Simulation summary

formula  space group  case  functional  remark  result
reaction Ti(CH3CH(CH3)O)4* → Ti(CH3CH(CH3)O)3(CH3C(CH3)O)* + H* on Si-terminated C54-TiSi2(111) precovered with 13.2 H per nm²  -  periodic surface cell of 1.82 square nanometres  r2SCAN+rVV10//rev-vdW-DF2  the same calculation in rev-vdW-DF2 missed its lab check on clean surfaces' barriers; the layer has a lower arrangement that the search missed; the surface itself rearranges; the layer rearranges into a higher form than its reference, and a lower one may exist; the search may have missed a lower arrangement of the layer; may include a further rebuilding of the surface  saddle-point energy with respect to the gaseous reactant -0.01 eV; difference in gas-referenced transition-state energy between the covered and clean surfaces (covered − clean) 0.86 eV
Rh  Fm-3m, no. 225  bromine atoms randomly occupying rhodium lattice sites, N_defects/N_sites = 5.8/100  PBEsol  -  density of states at the Fermi level 1.3 states/(eV atom)
HfZrO4  Pc, no. 7  F–La defect pair (F(O)–La(Hf)), polar orthorhombic phase, Hf and Zr in alternate (001) planes, charge +1, spin 1/2, on the O site with 1 Hf and 2 Zr at a mean 2.11 Å, about C1 symmetry, nucleus: O with 1 O at 2.07 Å, 1 Hf at 2.10 Å, 1 Zr at 2.11 Å and 1 La at 2.32 Å, with the most spin  HSE06  a lower, rearranged state exists  ¹⁷O HFC principal value Aii (lowest in magnitude) 23.8 MHz; principal component of A(¹⁷O) with the second-largest magnitude 24.8 MHz; ¹⁷O principal hyperfine coupling constant (largest in magnitude) -232 MHz; core spin-polarisation contribution to A_iso(¹⁷O) 73.4 MHz
amorphous InGaZnO4  -  In atom (bonded to 5 O; 3.42 Å from the defect) at an O vacancy holding one H (charge -1; as H on metal; the missing O was bonded to 2 Ga and 1 Zn; nearest metals Ga at 1.4 Å, Zn at 1.9 Å, Ga at 2.3 Å, Ga at 3.0 Å and Zn at 3.4 Å)  r²SCAN  not checked against measurements; a learned potential made the glass; it may ionize in a larger cell; metals trap two of the electrons, and in HSE06 such forms are almost never as stable as charge +1; without the cell's charged background, about 0.2 eV higher per unit of positive charge; with the core hole its sign may differ  initial-state indium 1s core-electron binding energy minus its mean value in the film without defects -0.38 eV; initial-state ΔBE(In 1s) vs. the same atom without the defect -0.15 eV
Ge4Se3S  P-1, no. 2  Si substituting for Se, ordered alloy, 2i site, 3 Ge neighbors at 2.57 Å on average, most favorable growth conditions for the defect, Δμ_Si = -1.06 eV, Δμ_Se = -0.48 eV relative to the elements  r2SCAN+rVV10 with HSE06 band edges  not checked against measurements  formation energy at the VBM for charge state -2 4.25 eV; defect formation energy E^f for a mid-gap Fermi level 2.80 eV
hydroxylated monoclinic HfO2(-111), with 2.3 terminal OH and 2.3 bridging OH per nm²  -  band of the O-H stretch of OH bonded to Mo (one mode per cell) at the reacting site after the step O-MoO2Cl* + H2O → O-MoO2(OH)* + HCl (earlier: MoO2Cl2 binds at O-H and loses Cl as HCl), 1.3 nm² cell  PBEsol  the product may have lower forms  average interatomic distance in the bonds that stretch 0.973 angstrom
W2C  P-31m, no. 162  Ga substituting for W  optB86b-vdW on r2SCAN geometries  not checked against measurements  solution energy of Ga relative to bulk Ga and bulk W 1.71 eV
clean 4H-SiC(11-20) after uptake of 11.2 HF/nm²  -  in-plane supercell area: 1.07 nm2  RPBE//r2SCAN+rVV10  a rebuilt layer, which a real surface needn't reach; r2SCAN+rVV10 missed its lab check on level shifts  ΔV_vac relative to the unmodified surface, referenced to the bulk-like potential in the slab interior 0.86 eV